[HSE06] CsW3S7 (#5): calculated lowest direct bandgap = 1.97 eV
[r²SCAN+rVV10] SnS (#14), without spin polarization: mass per unit volume = 5.04 g/cm3, atomization energy per atom = 3.78 eV atom⁻¹ [observed: SnS (Pnma): density 5.08 g/cm³ (288 to 298 K), cohesive energy 682 kJ/mol (heats of formation)]
[r²SCAN] IrBi2(001) surface (#14): surface energy = 0.9 J m-2
[r²SCAN+rVV10] K2SnCl4 (Cc): K0 = 18 GPa
[r²SCAN] Ge2Nb3Te5 (#221) (remark: the magnetic order is undecided): maximum magnetic moment on an individual atom = 0.60 Bohr magnetons, saturation magnetic polarisation Js = 0.10 T, spin polarization ratio at the Fermi energy (absolute value) = 91 %, energy advantage of parallel spin alignment over the best alternative arrangement = 2 meV per magnetic atom
[r²SCAN+rVV10, against HSE06's band edges] KAgSnTe2 (#62), H_i: EC − ED = 0.79 eV, acceptor level position above Ev = 0.65 eV, ionization energy of the deepest defect level, measured from the nearer band edge = 0.65 eV, E_f(H_i⁺, EF = E_VBM) = 0.95 eV
[r²SCAN] RbRu2O6 (#193), neutral V_O: vacancy-induced Δμ_tot = 0.07 Bohr magnetons
[r²SCAN+rVV10] Ag2HgGeTeSe3(11-1) surface (#8) (remark: perhaps lowered by a distortion): surface energy = 0.4 J m-2
[r²SCAN+U] Mg7NiMo16O32 (#35): mass per unit volume = 5.58 g/cm3, energy relative to the most stable decomposition products = 14 meV/atom
[r²SCAN+rVV10] In13CmSe21 (#1) (remark: the magnetic order is undecided): maximum magnetic moment on an individual atom = 6.72 Bohr magnetons, saturation magnetic polarisation Js = 0.09 T, energy advantage of parallel spin alignment over the best alternative arrangement = 0.0 meV per magnetic atom
[HSE06] Ga8Al7BiAs16 (I-42m): enthalpy of formation = -0.4 eV atom⁻¹
[r²SCAN+rVV10] LiGeO2F (Pbca): average volume per atom = 9 Å3/atom
[HSE06] CuAu-ordered InGaSb2: calculated band gap = 0.4 eV [observed: Ga0.5In0.5Sb (alloy, F-43m): band gap 0.34 eV]
[r²SCAN] ReNi23Si8 (#123): magnetic moment per atom = 0.1 μB/atom
[r²SCAN] K4Nb9O16 (#42): shear modulus = 71 GPa, modulus of elasticity = 180 GPa
[r²SCAN] beta-PdBi(110) surface: surface energy = 0.6 J m-2